Calculated properties

Calculations on CsTi(C2O4)2·5H2O [P21/m] with r²SCAN+U+rVV10 yield an electrons per atom (filled shells, C 2p) of 1.5, a band centre from the valence band top (filled shells, C 2p) of -6.95 eV, an electrons per atom (filled shells, O 2p) of 4.8 and a band centre from the valence band top (filled shells, O 2p) of -5.21 eV.

Calculations on cubic LiNbOsGe [F-43m] with r2SCAN yield an electrons per atom (filled shells, Nb 4d) of 4.3, a band centre from the valence band top (filled shells, Nb 4d) of -2.53 eV, an electrons per atom (filled shells, Os 5d) of 7.1, a band centre from the valence band top (filled shells, Os 5d) of -2.76 eV, an electrons per atom (filled shells, Ge 4s) of 1.3 and a band centre from the valence band top (filled shells, Ge 4s) of -9.65 eV.

Calculations on monoclinic Ga(SO4)F [C2/c] with r2SCAN yield an electrons per atom (filled shells, Ga 4s) of 0.5, a band centre from the valence band top (filled shells, Ga 4s) of -8.17 eV, an electrons per atom (filled shells, Ga 4p) of 0.8, a band centre from the valence band top (filled shells, Ga 4p) of -6.06 eV, an electrons per atom (filled shells, S 3p) of 1.2 and a band centre from the valence band top (filled shells, S 3p) of -6.31 eV.

With r2SCAN, we obtain for TiZnSb [P4/nmm] an electrons per atom (filled shells, Sb 5p) of 4.1 and a band centre from the Fermi level (filled shells, Sb 5p) of -3.23 eV.

Calculations on monoclinic C13H9BF2N2S [Cc] with r²SCAN+rVV10 yield an electrons per atom (filled shells, N 2p) of 3.5, a band centre from the valence band top (filled shells, N 2p) of -5.49 eV, an electrons per atom (filled shells, S 3p) of 3.7, a band centre from the valence band top (filled shells, S 3p) of -3.50 eV, an electrons per atom (filled shells, F 2p) of 5.5 and a band centre from the valence band top (filled shells, F 2p) of -4.64 eV.

Calculations on tetragonal Ba2Rh3PdSn4 [P-4m2] with r2SCAN yield an electrons per atom (filled shells, Sn 5s) of 1.5, a band centre from the Fermi level (filled shells, Sn 5s) of -7.54 eV, an electrons per atom (filled shells, Sn 5p) of 2.8 and a band centre from the Fermi level (filled shells, Sn 5p) of -2.76 eV.

With r2SCAN, we obtain for Ca2MgSi2 [C2/m] an electrons per atom (filled shells, Si 3p) of 4.0 and a band centre from the Fermi level (filled shells, Si 3p) of -2.43 eV.

With r2SCAN, we obtain for tetragonal TlCu6S4 [I4/mmm] an electrons per atom (filled shells, Tl 6s) of 1.9, a band centre from the Fermi level (filled shells, Tl 6s) of -5.10 eV, an electrons per atom (filled shells, Tl 6p) of 0.9, an electrons per atom (filled shells, Cu 3d) of 9.7, a band centre from the Fermi level (filled shells, Cu 3d) of -2.40 eV and an electrons per atom (filled shells, S 3p) of 4.9.

Calculations on CoNi3 [I4/mmm] with r2SCAN yield an electrons per atom (filled shells, Co 3d) of 7.7, a band centre from the Fermi level (filled shells, Co 3d) of -2.85 eV, an electrons per atom (filled shells, Ni 3d) of 8.8 and a band centre from the Fermi level (filled shells, Ni 3d) of -2.42 eV.

With r²SCAN+U, we obtain for rhombohedral Ra4AcMn3O12 [R-3m] an electrons per atom (filled shells, O 2p) of 5.1 and a band centre from the Fermi level (filled shells, O 2p) of -1.93 eV.

Calculations on orthorhombic dinickel silicide (Ni2Si) [Pmmn] with r2SCAN yield an electrons per atom (filled shells, Ni 3d) of 8.9, a band centre from the Fermi level (filled shells, Ni 3d) of -2.25 eV, an electrons per atom (filled shells, Si 3p) of 3.1 and a band centre from the Fermi level (filled shells, Si 3p) of -4.98 eV.

Calculations on orthorhombic KEuMnO3 [Cmcm] with r²SCAN+U yield an electrons per atom (filled shells, Mn 3d) of 5.2, a band centre from the valence band top (filled shells, Mn 3d) of -3.18 eV, an electrons per atom (filled shells, O 2p) of 5.0 and a band centre from the valence band top (filled shells, O 2p) of -3.13 eV.